According to DFT-LDA, a (0001)-oriented surface of trigonal tellurium (P3<sub>1</sub>21) (9.9 Å film) (remark: doubtful: it includes the strain energy of another functional's geometry) has a specific surface energy of 0.5 J/m².
According to MACE-MPA-0 (machine-learned potential), the (100) surface of TiIrO4 (Cmmm) (12.8 Å film) has a specific surface energy of 1.0 J/m².
According to DFT (PBEsol), a (010)-oriented surface of orthorhombic nickel monogermanide (6.9 Å film) has a specific surface energy of 1.7 J/m².
According to r²SCAN+SOC, a (11-20)-oriented surface of rhombohedral HgCdS<sub>2</sub> (R3m) (6.3 Å film) (remark: doubtful: it includes the strain energy of another functional's geometry) has a specific surface energy of 0.4 J/m².